Formula, Case, Theory, Remark, "Overall free-energy barrier ΔG‡ (25 °C, largest climb from the reactants or any earlier minimum) [kJ mol⁻¹]", Base-10 logarithm of the per-bond Eyring rate in s⁻¹ at 25 °C and an etchant concentration of 1 mol L⁻¹
Ge–Cl bond scission in Ge(OH)3-Cl by F⁻(aq), "3 extra explicit H2O, [etchant] = 1 M, associative pathway", DLPNO-CCSD(T)/CBS//B3LYP-D4 plus ωB97M-V/SMD solvation, this method missed its lab check, 28.7, 7.8